H⁻ production by DEA to gas-phase H2NCH2CH2NH2 with NH2CHCH2NH2 as the neutral fragment, parent molecule: ethylenediamine
functional: ωB97M-V//ωB97X-D3(BJ)
remark: not checked against measurements
0 K thermochemical limit for the reaction: 3.04 eV

anatase-type TiO2 containing 2 interstitial H and 1 Ti-site Ca for every 8 formula units, lowest-energy configuration in the search, zero-stress geometry, symmetry P1, a ≤ b along the parent anatase axes, single-domain crystal at constant strain, 0 K
functional: LDA
remark: the same calculation in r2SCAN+rVV10 missed its lab check
⟨εs⟩: 29.9
zero-frequency relative permittivity along a: 33.5
static dielectric tensor component εbb: 34.6
static relative permittivity along the c axis: 21.7

scandium monosilicide (space group Cmcm), Si-rich by 0.2 at.%
functional: PBEsol + transition-state theory with r2SCAN vibrations
remark: the same calculation in r2SCAN missed its lab check on diffusion in compounds; a lower path may exist
Arrhenius activation energy of the a-axis net-transport diffusion coefficient (not the tracer one) of Si at 300 °C: 2.51 eV
log₁₀ of the a-axis Si diffusivity for net mass transport (not the tracer diffusivity) in cm²/s at 100 °C: -39.9
log₁₀ of the a-axis Si diffusivity for net mass transport (not the tracer diffusivity) in cm²/s at 300 °C: -28.1
log₁₀ of the a-axis Si diffusivity for net mass transport (not the tracer diffusivity) in cm²/s at 400 °C: -24.8

a free-standing (100) film of 8 cation layers cut from anatase (I41/amd) TiO2, at -2% biaxial strain, bare
functional: r2SCAN+rVV10
remark: this method missed its lab check
surface relaxation of the metal-layer spacing d_1,2 compared with the bulk crystal (first layer outermost, mean of both surfaces): -12.6 %
surface relaxation of the metal-layer spacing d_2,3 compared with the bulk crystal (first layer outermost, mean of both surfaces): 9.5 %
surface relaxation of the metal-layer spacing d_3,4 compared with the bulk crystal (first layer outermost, mean of both surfaces): -6.5 %
surface relaxation of the metal-layer spacing d_4,5 compared with the bulk crystal (first layer outermost, mean of both surfaces): 5.8 %